Compound, Symmetry, System, Method, Result
PdCo5, P-6m2, -, AM05, heat of formation 0.07 eV/atom
Pb1 Sn4 Te5, I4/mmm, +3% biaxial strain in the (100) plane, r2SCAN, unit-cell parameter c 32.98 angstrom; calculated density 6.394 g/cc; mean NN distance 3.219 angstrom; minimum first-shell distance around Te 3.208 angstrom; longest center-to-vertex distance in the Te coordination polyhedron 3.367 angstrom; out-of-plane strain normal to (100) -1.786 %
B1 In1 N2, P3m1, -, PBE, me* 0.12 m_0
C1 N1 Nb2, R-3m, -1% biaxial strain in the (10-10) plane, PBE, density of electronic states g(E) within roughly 0.2 eV on either side of the Fermi level 0.315 states/eV per atom; Fermi velocity averaged over the Fermi surface 7.404 10⁵ m/s